Computed values

Formula & Symmetry & System & Method & Theoretical band gap [eV] \\
\hline
Se$_3$Ta$_2$ (010) & P2$_1$/m, #11 & 6.7 Å film & HSE12 & 0.00 \\
BaCuMnSe$_3$ & Cmcm, #63 & - & DFT-PBEsol & 0.00 \\